DFT results

crystal; space group; system; functional; remark; result
Sr₃La₃ScSe₈; #166; neutral La vacancy (V_La), periodic cell with 30 atoms; DFT (r2SCAN); -; "mean radial displacement of the defect's first coordination shell (positive outward) 0.026 Å; largest displacement magnitude among host-lattice atoms 0.190 Å"
MgNi₂Al; #123; (110) slab, 6.1-Å-thick slab; hybrid DFT (HSE06); doubtful: it includes the strain energy of another functional's geometry; surface energy σ 1.52 J/m^2
V₃Cr₄; #148; Ta incorporated on the vanadium sublattice (Ta_V), on 1 of 12 sublattice sites; DFT (r2SCAN); -; DOS within ~0.4 eV of EF 0.857 states/eV per atom
SiSn; #10; -; DFT (LDA); -; DOS within ~0.4 eV of EF 0.149 states/eV per atom
KBi₂SbO₆; #146; -; hybrid DFT (HSE06); -; "calculated widest gap in the density of states around EF 3.759 eV; calculated HOMO-LUMO gap 3.759 eV"
MgCd7SSe7; P3m1; Ga substituting for Cd (site 6 of 7), 1 in 21; DFT (r2SCAN); -; "a-axis length 4.299 Å; lattice constant c 28.03 Å; volume change per atom -0.213 %"
PtNiGa; #12; (100) slab, 12.0-Å-thick slab; MACE-MPA-0 (machine-learned potential); -; surface energy σ 1.47 J/m^2
ZnWO₄; #13; La incorporated on the W sublattice (La_W), on 1 of 4 sublattice sites; DD-r2SCANH; -; "total spin magnetic moment of the cell 3 μB; largest atomic spin magnetic moment 0.808 μB"